Crystal  Symmetry  Case  Method  Remark  Result
AuVF6  R-3, no. 148  +1% uniaxial strain along [0001]  r2SCAN  -  strain energy Es -0.006 meV/atom; uniaxial stress σ (positive in tension) 0.161 GPa
C12H24N2S2  P-1  at 3 GPa  rVV10  -  average volume per atom 7.6 Å3/atom
HfZrTi2Pd2  P4mm, no. 99  -  BEEF-vdW  -  density of states within about 0.4 eV of the Fermi energy 0.792 states/eV per atom
Pb3CdSnTe5  R3m, no. 160  +1.6% biaxial strain in the (0001) plane  PBEsol  -  reciprocal of the direction-averaged inverse hole effective mass 0.169 m_e; strain energy Es 3.017 meV/atom; mean in-plane stress σ∥ (positive = tensile) 0.965 GPa
LaSc3O6  Imm2  -0.5% biaxial strain in the (010) plane  r2SCAN  -  electron band mass 2.12 m_e
NaLaTi2O6  P4/mmm  -  PBEsol  -  calculated band gap Eg 1.94 eV
Pd8InSn2  C2/m, no. 12  -  r2SCAN  -  formation enthalpy -0.47 eV/atom
VW2Si6  Immm, no. 71  +0.8% uniaxial strain along [100]  r2SCAN  -  calculated band gap Eg 0.00 eV
PdSe  R-3m  -  PBEsol+DMFT  -  largest long-lived d-shell local moment in the paramagnetic state 0.010 μ_B; max. instantaneous d moment 0.863 μ_B; effective mass enhancement 1.038
Pb3O4  P42/mbc  +1% biaxial strain in the (100) plane  PBEsol  doubtful  reciprocal of the direction-averaged inverse hole effective mass 1.062 m_e
Ga5Al3PSb7  Pmm2, no. 25  -  AM05  doubtful: it includes the strain energy of another functional's geometry  formation enthalpy -0.13 eV/atom
Cd3Mg3S2Se4  P3m1  -  r2SCAN  -  reciprocal of the direction-averaged inverse hole effective mass 0.522 m_e
Sc3InS6  Cmc21, no. 36  -  EV93  -  calculated band gap Eg 1.89 eV
Cu2ZnGeTe4  I-42m, no. 121  +1% biaxial strain in the (110) plane, other dimensions held  PET-OMAD-S (machine-learned potential)  -  strain energy Es 2.084 meV/atom; mean in-plane stress σ∥ (positive = tensile) 1.195 GPa
Sr2Au6In  Fm-3m, no. 225  -  r²SCAN-L  doubtful  density of states within about 0.2 eV of the Fermi energy 0.236 states/eV per atom
K2NaYCl6  R-3, no. 148  +3% biaxial strain in the (0001) plane, other dimensions held  vdW-DF3-opt2  -  calculated band gap Eg 4.95 eV